Calculations on the point defect V_Pt^× in Ta2RuPtAlSb (R3m) with DFT-r2SCAN yield a change of the net moment by a vacancy of 0.00 μB.
With r²SCAN+rVV10, we obtain for the point defect V_S^× in Sc3SbS6 (P-3) a change of the net moment by a vacancy of 0.00 μB.
Calculations on the point defect V_Zr^× in Zr4Pd3CuSn4 (P-43m) with DFT-r2SCAN yield a change of the net moment by a vacancy of 0.00 μB.
Calculations on the point defect V_S^× in Sr9Ge2S8 (P2) with DFT-r2SCAN yield a change of the net moment by a vacancy of 0.00 μB.
With DFT-r2SCAN, we obtain for the point defect V_O^× in MgSi(BO3)2 (R-3) a change of the net moment by a vacancy of 0.00 μB.
With DFT-r2SCAN, we obtain for the point defect V_Cd^× in HgCd2ZnO4 (I-4) a change of the net moment by a vacancy of 0.00 μB.
Calculations on the point defect V_Sc^× in Sc4AlN3 (Cmcm) with DFT-r2SCAN yield a change of the net moment by a vacancy of -1.52 μB.
Calculations on the point defect V_Os^× in Er5OsGe3 (P6_3/mcm) with DFT-r2SCAN (remark: 4f moments left out) yield a change of the net moment by a vacancy of 0.00 μB.
With DFT-r2SCAN, we obtain for the point defect V_N^× in ThCN (C2/m) a change of the net moment by a vacancy of 0.00 μB.
Calculations on a neutral W vacancy in 2H-WSeS (P63mc) with r²SCAN+rVV10 yield a change of the net moment by a vacancy of 0.00 μB.
Calculations on the point defect V_Cd^× in Li18Cd11Sn9AsHS39 (P1) with DFT-r2SCAN yield a change of the net moment by a vacancy of 0.00 μB.
Calculations on the point defect V_Te^× in Ca16Si3Sb2Te7 (P1) with r²SCAN+rVV10 yield a change of the net moment by a vacancy of 0.00 μB.
With DFT-r2SCAN, we obtain for the point defect V_O^× in Sr2CoNbO6 (Fm-3m) a change of the net moment by a vacancy of 2 μB.
With r²SCAN+U, we obtain for the point defect V_O^× in orthorhombic neodymium orthoferrite (remark: 4f moments left out) a change of the net moment by a vacancy of 0.00 μB.
Calculations on the point defect V_O^× in strontium zinc oxide (Pnma) with DFT-r2SCAN yield a change of the net moment by a vacancy of 0.00 μB.
With DFT-r2SCAN, we obtain for a neutral O vacancy in Y3AgO6 (P-1) a change of the net moment by a vacancy of 0.00 μB.